Calculated properties

When PbBiTe$_4$ in R$\bar{3}$m, #166 (temperature: 600, bands: hse06, carriers: holes, doping: 19) is calculated with strained cells' levels (r²SCAN, without spin-orbit coupling), the valence-band deformation potential is 3.0 eV.

When HfMn6GaSn5 in P-6m2 is calculated with DFT-r2SCAN, the E$_{form}$ is -0.12 eV/atom.

When LaMnTe4 in P4/nmm is calculated with r²SCAN+rVV10, for the best-conducting or the mean polarisation, the energy ħω_pl of the lowest plasma resonance (highest-conductivity or mean polarisation) is 2.06 eV.

When tin monophosphide (SnP) in I4mm, #107 is calculated with DFT-r2SCAN, the lowest principal value of ρ$_e$-ph at 300 K from the r2SCAN functional is 6.00 uOhm cm, the resistivity anisotropy ρ$_{max}$/ρ$_{min}$ (r2SCAN) is 8.05, the r2SCAN electron-phonon resistivity at 77 K in the Ziman approximation is 1.07 uOhm cm, the temperature coefficient of the phonon-limited resistivity at 300 K in r2SCAN is 0.377 % per K, the Drude relaxation time at 300 K (r2SCAN) is 10.6 fs and the ħω_p (r²SCAN) is 7.39 eV.

We ran r²SCAN+rVV10 on Mg2CdZnSe4 in I-42m and found that its E$_{form}$ is -1.11 eV/atom.

When Cs$_2$Au$_5$In$_8$ in P3m1, #156 is calculated with DFT-r2SCAN, the average volume per atom is 29.6 A^3/atom.

We ran DFT-r2SCAN on CaC2-type lanthanum carbide and found that its orientationally averaged coefficient of linear thermal expansion α$_L$ at 300 K from fully quasiharmonic r²SCAN calculations is 10.2 ×10⁻⁶ K⁻¹, its fraction of the positive contribution to thermal expansion canceled by modes with negative Grüneisen parameters at 300 K (r2SCAN) is 1 % and its thermal pressure slope ΔP$_{th}$/ΔT from 300 to 1000 K (r2SCAN) is 2.90 MPa/K.

When Al4SiCN4 in Cmc21 is calculated with DFT-HSE06, the calculated energy band gap is 4.59 eV.

When GeSi$_2$As in R$\bar{3}$m, #166 (temperature: 300) is calculated with r²SCAN+D4, the lattice thermal conductivity along the c axis at 300 K (BTE, r2SCAN) is 3.01 W m⁻¹ K⁻¹.

We ran DFT-r2SCAN on Na$_2$HgSnS$_4$ in I$\bar{4}$, #82 and found that its total magnetic moment per atom is 0.00 Bohr magnetons per atom.

When ordered Ba$_{0.5}$Sr$_{0.5}$Zn$_2$P$_2$ in P$\bar{3}$m1, #164 is calculated with r²SCANh, the total magnetic moment per atom is 0.00 Bohr magnetons per atom.

We ran DFT-PBEsol on Sc2ZnB6 in Pbam, no. 55 and found that its electrical resistivity of a square nanowire 8 nm wide at 300 K is 17.2 uOhm cm.

We ran DFT-HSE06 on AgAuSiSe$_3$ in Cc, #9 and found that its calculated energy band gap is 1.87 eV.

When the (021) face of LiYB$_4$ in Cmmm, #65 is calculated with DFT-r2SCAN, the specific surface energy is 1.50 J/m².

We ran DFT-r2SCAN on La$_3$BiPd$_4$O$_{10}$ in Pm, #6 and found that its E$_{form}$ is -2.06 eV/atom.

We ran DFT-r2SCAN on Nb$_2$BS in P6$_3$/mmc, #194 (spin-orbit: if heavy) and found that its r2SCAN electron-phonon resistivity at 300 K in the lowest-resistivity direction, including any SOC correction is 17.19 uOhm cm, its resistivity along the most resistive direction divided by that along the least resistive (r²SCAN, any spin-orbit correction included) is 1.43, its ρ$_{ph}$(77 K) from Ziman's resistivity formula is 2.07 uOhm cm, its relative increase in electron-phonon resistivity with temperature at 300 K in r²SCAN (spin-orbit correction included, if any) is 0.401 % per K, its r2SCAN Drude scattering time τ of electrons at 300 K, including any SOC correction is 10.5 fs and its r2SCAN plasma energy including any spin-orbit correction is 4.95 eV.